Computed values

Compound & Space group & System & Theory & Remark & Result \\
\hline
cubic lithium iodide & Fm-3m & -0.75% biaxial strain in the (001) plane & PBE+D3 & doubtful & effective mass of electrons 0.52 m0 \\
B2 TaMo & - & - & PET-OMAD-S (machine-learned potential) & - & transverse wave speed c_T in a polycrystalline solid 1.943 km s⁻¹; Θ_D (elastic) 257.7 K \\